Calculations on the (11-20) surface of InSbO3 (space group R3m) (11.9 Å film) with HSE12s (remark: doubtful: the cells may differ in a second way, such as a distortion that only some of them made, so their differences needn't come from the stated change) yield a valence band maximum below the vacuum level of 7.69 eV. Calculations on a neutral Se-on-W antisite (site 1 of 2) in Ta2W2S3Se5 (space group P3m1) (48-atom cell) with HSE yield a N(E) within ~0.4 eV of EF of 0.320 states/eV per atom.